formula & theory & remark & result \\
\hline
V-for-W substitution in 2% biaxially tensile-strained freestanding monolayer 2H-WSe$_2$ & rev-vdW-DF2 & not checked against measurements & neutral formation energy with elemental references body-centred cubic vanadium and tungsten -0.20 eV \\
titanium adatom on free-standing monolayer hexagonal BN & hybrid DFT (HSE06) & not checked against measurements & formation enthalpy of the neutral defect relative to hcp Ti 3.74 eV \\
free-standing 2H-MoS$_2$ monolayer with Pd at the S site & rev-vdW-DF2 & not checked against measurements & formation energy when neutral (from fcc Pd and α-S) 2.68 eV \\
free-standing 2H-MoSe$_2$ monolayer with In at the Mo site & rev-vdW-DF2 & a lower bound, as the guest's own compounds aren't counted; not checked against measurements & neutral defect formation energy under Mo-rich conditions, with μ_In referenced to solid In 4.38 eV; neutral defect formation energy under Se-rich conditions, with μ_In referenced to solid In 2.53 eV \\
vacancy of Pt beside a vacancy of Se in free-standing monolayer 1T-PtSe2 & rev-vdW-DF2 & depends on the cell's size; not checked against measurements & formation energy when neutral (from fcc Pt and solid Se) 4.01 eV; E^f(q = 0) at the Pt-rich limit 3.57 eV; E^f(q = 0) at the Se-rich limit 3.13 eV \\
an adatom of S on free-standing monolayer 2H-WS2 & rev-vdW-DF2 & not checked against measurements & neutral defect formation energy (α-sulfur reference) 1.19 eV; E^f(q = 0) at the W-rich limit 2.43 eV; E^f(q = 0) at the S-rich limit 1.19 eV \\
an adatom of Au on free-standing monolayer 1T-SnSe2 & rev-vdW-DF2 & not checked against measurements & formation energy of the neutral defect relative to bulk fcc Au 0.80 eV \\
Nb-doped 2H-MoTe$_2$ monolayer (free-standing) with Nb replacing Mo and a neighbouring adsorbed H atom & hybrid DFT (HSE06) & the same atoms are lower as another defect; not checked against measurements & formation energy when neutral (from bcc Nb, H2 gas and bcc Mo) -0.15 eV \\
Ta_W in free-standing monolayer Janus 2H-WSSe & rev-vdW-DF2 & not checked against measurements & neutral formation energy with elemental references body-centred cubic tantalum and tungsten -0.50 eV \\
intralayer interstitial Sn in free-standing monolayer SnS$_2$ (1T phase) & hybrid DFT (HSE06) & the same atoms are lower as another defect; not checked against measurements & neutral defect formation energy (α-tin reference) 2.20 eV; E^f(q = 0) at the Sn-rich limit 2.20 eV; E^f(q = 0) at the S-rich limit 3.55 eV \\
Hf-substitutional Ti in freestanding ML 1T-HfS$_2$ & hybrid DFT (HSE06) & not checked against measurements & formation energy when neutral (from hcp Ti and hcp Hf) 1.05 eV \\
single Ga vacancy in a freestanding GaS monolayer & r2SCAN+rVV10 & not checked against measurements & formation energy for q = 0 with μ_Ga = E(bulk Ga) 3.46 eV; E^f(q = 0) at the Ga-rich limit 3.46 eV; E^f(q = 0) at the S-rich limit 2.00 eV \\